First-principles data

r2SCAN meta-GGA run on PbZrO3 (I4/mcm, tetragonal), (001) surface plane, PbO termination above ZrO2, from the bulk band edges finished: ionization energy = 5.63 eV
r²SCAN+rVV10 run on AuP10 (P-1), (-111) surface, ending in Au2P over 2 P, from the bulk band edges finished: ionization energy = 4.92 eV
r2SCAN meta-GGA run on B1 AgCl, (100) surface plane, AgCl termination above AgCl, from the bulk band edges finished: ionization energy = 5.70 eV; vs experimental value: AgCl (Fm-3m): ionisation energy = 6 eV (photoemission threshold)
HSE06 hybrid DFT run on Sb2S3 (P-1, triclinic), (010) surface plane, S termination above S and Sb, from the bulk band edges finished: ionization energy = 6.62 eV
HSE06 hybrid DFT run on Ba3ScBi3 (P21/c, monoclinic), (010) surface plane, Bi termination above Ba, half a layer of Ba, half a layer of Ba and ScBi2, from the bulk band edges finished: ionization energy = 3.58 eV
HSE06 hybrid DFT run on GaAl2N3 (Cm, monoclinic), (101) surface plane, Al3N3 termination above Ga2AlN3, from the bulk band edges finished: ionization energy = 6.58 eV
r²SCAN+U run on LiMnVF6 (P42nm, tetragonal), (100) surface plane, 3 F termination above LiMnV, from the bulk band edges finished: ionization energy = 6.63 eV
HSE06 hybrid DFT run on TeO3 (Pnna, orthorhombic), (001) surface plane, half a layer of O termination above Te, from the bulk band edges finished: ionization energy = 11.12 eV
HSE06 hybrid DFT run on beta-NaAlO2, (010) surface plane, O termination above NaAl, from the bulk band edges finished: ionization energy = 7.40 eV
HSE06 hybrid DFT run on Ba6Te2Se3S (C2/m, monoclinic), (512) surface plane, Ba2TeSe (out of Ba6Te2Se3S) termination above Ba4TeSe2S (out of Ba6Te2Se3S) and Ba6Te2Se3S, from the bulk band edges finished: ionization energy = 4.86 eV
r2SCAN meta-GGA run on Ti3Pt4Bi2Sb2 (I-42m, tetragonal), (110) surface plane, Pt termination above Ti2Bi2, from the bulk band edges finished: ionization energy = 4.39 eV
HSE06 hybrid DFT run on K2MoO4 (C2/m, monoclinic), (100) surface plane, K termination above O, 2 O, K and MoO, from the bulk band edges finished: ionization energy = 5.81 eV
HSE06 hybrid DFT run on TmN (Fm-3m), (110) surface, ending in half a plane of TmN over TmN, from the bulk band edges (remark: 4f levels left out) finished: ionization energy = 3.86 eV
HSE06 hybrid DFT run on antipolar orthorhombic ZrO2, (010) surface plane, O termination above Zr, O and O, from the bulk band edges finished: ionization energy = 8.47 eV
r2SCAN meta-GGA run on La11Mn3C18 (R-3, rhombohedral), (0001) surface plane, La termination above La9Mn3C18, from the bulk band edges finished: ionization energy = 3.14 eV
r2SCAN meta-GGA run on MgPdF6 (R-3, rhombohedral), (0001) surface plane, half a layer of Mg termination above 3 F, from the bulk band edges finished: ionization energy = 10.53 eV
HSE06 hybrid DFT run on MnNbF6 (Fm-3m), (100) surface, ending in F over MnNbF4, from the bulk band edges finished: ionization energy = 5.83 eV
HSE06 hybrid DFT run on β-Rb2C2O4, (111) surface plane, O termination above Rb, from the bulk band edges finished: ionization energy = 6.12 eV
r²SCAN+rVV10 run on C12H16CaK2N12O16 (C2/m, monoclinic), (11-1) surface plane, H termination above O, from the bulk band edges finished: ionization energy = 6.82 eV
HSE06 hybrid DFT run on BaP2O6 (P212121, orthorhombic), (010) surface plane, O termination above P and 2 O, from the bulk band edges finished: ionization energy = 9.89 eV
HSE06 hybrid DFT run on valentinite (Sb2O3), (110) surface plane, Sb termination above O, from the bulk band edges finished: ionization energy = 5.63 eV
HSE06 hybrid DFT run on Cs2P3 (Fmmm, orthorhombic), (001) surface plane, half a layer of Cs termination above P, from the bulk band edges (remark: The ionisation energy lies outside the usual range, so it may be wrong) finished: ionization energy = 1.57 eV
r²SCAN+rVV10 run on AgIn5Te8 (P-42m, tetragonal), (103) surface plane, 2 Te termination above In, from the bulk band edges finished: ionization energy = 5.43 eV
HSE06 hybrid DFT run on ZnMn2F6 (P42/mnm, tetragonal), (001) surface plane, half a layer of ZnF2 termination above MnF2, from the bulk band edges finished: ionization energy = 6.60 eV